Simulation summary

When Th2N2Te (space group I4/mmm) is calculated with r²SCAN shifted to the HSE06 gap + spin-orbit coupling, the calculated onset above band gap is 0.21 eV, the onset of direct absorption at 10 per μm is 2.95 eV, the direct absorption at 589 nm is 0.20 per μm and the efficiency of an ideal solar cell 0.5 μm thick by direct absorption is 16.0 %.

We ran HSE on orthorhombic Co2Se2ICl (space group Pmm2) and found that its calculated band gap is 0.5 eV.

We ran r²SCAN on rhombohedral MgHfZr2 (space group R3m) and found that its unscreened plasma energy of free electrons is 3.97 eV, its least unscreened plasma energy over polarisations is 2.41 eV, its lowest plasmon is 15.04 eV, its plasmonic quality −ε1/ε2 at 633 nm is 0.34, its sunlight absorbed by an opaque piece is 36 % and its daylight through a 10 nm film is 26 %.

We ran r²SCAN+U on orthorhombic Cs2CoO3 (space group Cmce) and found that its elastic constant (C44) is 7.4 GPa, its elastic constant (C55) is 16.0 GPa and its elastic constant (C66) is 13.1 GPa.

When tetragonal La2MgRh3Ga4 (space group P-4m2) is calculated with r²SCAN (remark: metallic, and in good metals electrons carry most of the heat), the bulk over shear modulus is 6.19, the longitudinal sound speed is 4.04 km/s, the transverse sound speed is 1.47 km/s, the mean sound speed is 1.67 km/s, the Debye temperature is 185 K and the minimum lattice thermal conductivity is 0.53 W/(m K).

We ran r²SCAN on tetragonal K2SeCl2F4 (space group I4/mmm) and found that its distance to the next valence band is 1.52 eV.

We ran r²SCAN on tetragonal SrPt2AlSn (space group P4/nmm) and found that its width of hyperbolic range is 0.00 eV and its mean interband ε2 from 800 to 2500 nm is 35.

When cubic Sr2HfIrO6 (space group Fm-3m) is calculated with HSE, the calculated gap of one spin is 4.09 eV.

We ran r²SCAN on TaRuOsAl (space group F-43m) and found that its volume is 15 Å³ per atom.

When orthorhombic Mg2MoGa3 (space group Cmcm) is calculated with r²SCAN, the interband ε2 (0.5 eV) is 21, the interband ε2 (0.75 eV) is 20, the interband ε2 (1 eV) is 13, the interband ε2 (1.25 eV) is 16, the interband ε2 (1.5 eV) is 17 and the interband ε2 (2 eV) is 17.

When tetragonal LaAu2ZnSi (space group I-4m2) is calculated with r²SCAN, the plasma frequency is 4.77 eV, the rms Fermi velocity is 6.77 ×10⁵ m/s, the resistivity times mean free path is 15.4 ×10⁻¹⁶ Ω m², the lowest plasma frequency is 3.93 eV, the highest plasma frequency is 5.14 eV and the resistivity times mean free path along best axis is 13.1 ×10⁻¹⁶ Ω m².

When Ho2Ru3Ge5 (space group Ibam) is calculated with r²SCAN, the colour CIELAB (L*) is 73, the colour CIELAB (a*) is -2, the colour CIELAB (b*) is 0.00 and the colour CIELAB (C*) is 2.

We ran HSE on trigonal CaCoNpO6 (space group P-31c) and found that its calculated band gap is 2.5 eV.

We ran r²SCAN+rVV10 on LaAg2Sb2 (space group Cmcm) and found that its states at the Fermi level is 0.31 per eV per atom.

When trigonal NaLiTa2Se4 (space group P-3m1) is calculated with r²SCAN, the electrons per atom (filled shells, Ta 5d) is 4.1, the band centre from the valence band top (filled shells, Ta 5d) is -3.24 eV, the electrons per atom (filled shells, Se 4p) is 4.6 and the band centre from the valence band top (filled shells, Se 4p) is -4.49 eV.

We ran r²SCAN+U on NiAs2O6 (space group P-31m) and found that its energy above hull is 0.0 meV/atom and its density is 5.76 g/cm³.

When tetragonal La14YIn (space group P4/mmm) is calculated with r²SCAN, the mean Bader charge (La) is 0.09 e, the mean Bader charge (Y) is 0.33 e and the mean Bader charge (In) is -1.60 e.

When orthorhombic PdPt2As (space group Cmcm) is calculated with r²SCAN, the formation energy is -0.2 eV per atom.

When hexagonal RhTa3S6 (space group P6322) is calculated with r²SCAN, the mean Bader basin volume (Rh) is 14.4 Å³, the mean Bader basin volume (Ta) is 13.0 Å³ and the mean Bader basin volume (S) is 20.0 Å³.

When the Mössbauer signal from 99Ru nuclei in monoclinic TlNiRu2O8 (space group C2/m) is calculated with r²SCAN, the isomer shift against Ru metal (Ru) is 0.53 mm/s, the quadrupole coupling (Ru) is -0.26 mm/s, the field gradient Vzz (Ru) is -3.37 ×10²¹ V/m² and the field gradient's asymmetry (Ru) is 0.48.

When orthorhombic RbLiCmO3 (space group Cmcm) is calculated with r²SCAN, the volume is 16 Å³ per atom.

We ran r²SCAN on monoclinic LiTiF5 (space group C2/c) and found that its r2SCAN gap without the coupling is 4.74 eV.

When orthorhombic Zn2BeWN4 (space group Pmn21) is calculated with HSE, the calculated band gap is 4.0 eV.

When triclinic Cu3SeI (space group P1) is calculated with r²SCAN+rVV10, the hole density of states mass is 1.2 m_e, the effective density of valence states at 300 K is 3.2e+19 per cm³ and the distance to the next valence band is 0.46 eV.

When monoclinic LaH(CN2) (space group P21/m) is calculated with r²SCAN, the mean Bader basin volume (La) is 19.0 Å³, the mean Bader basin volume (C) is 6.3 Å³, the mean Bader basin volume (N) is 16.0 Å³ and the mean Bader basin volume (H) is 8.2 Å³.

We ran r²SCAN+rVV10 on monoclinic CsYP2Se7 (space group C2) and found that its volume is 30 Å³ per atom.

When monoclinic BaYAgTe3 (space group C2/m) is calculated with r²SCAN+rVV10, the electron density of states mass is 0.41 m_e, the effective density of conduction states at 300 K is 6.7e+18 per cm³, the distance to the next conduction band is 0.58 eV, the hole mass is 0.45 m_e, the hole density of states mass is 0.62 m_e and the effective density of valence states at 300 K is 1.2e+19 per cm³.

We ran r²SCAN on monoclinic Sc4SbAsTe2 (space group P2/m) and found that its electrons per atom (filled shells, As 4s) is 1.6, its band centre from the Fermi level (filled shells, As 4s) is -11.58 eV, its electrons per atom (filled shells, As 4p) is 4.1, its band centre from the Fermi level (filled shells, As 4p) is -3.47 eV, its electrons per atom (filled shells, Te 5s) is 1.7 and its band centre from the Fermi level (filled shells, Te 5s) is -12.47 eV.

When Mn(BH4)2 (space group P-4n2) is calculated with r²SCAN, the hole mass (in the ab plane) is 6.4 m_e and the hole mass (along c) is 27 m_e.

When Pt3Au2 (space group R-3m) is calculated with r²SCAN, the interband ε2 (0.5 eV) is 88, the interband ε2 (0.75 eV) is 54, the interband ε2 (1 eV) is 39, the interband ε2 (1.25 eV) is 31, the interband ε2 (1.5 eV) is 26 and the interband ε2 (2 eV) is 18.

When orthorhombic Rb2MoS4 (dirubidium tetrathiomolybdate) (space group Pnma) is calculated with r²SCAN+rVV10, the bulk modulus is 19 GPa.

When CsCl-type thorium monoantimonide is calculated with r²SCAN+rVV10, the states at the Fermi level per eV per atom of its element (Th 6d) is 0.71, the states at the Fermi level per eV per atom of its element (Th 5f) is 0.15, the states at the Fermi level per eV per atom of its element (Sb 5s) is 0.002 and the states at the Fermi level per eV per atom of its element (Sb 5p) is 0.10.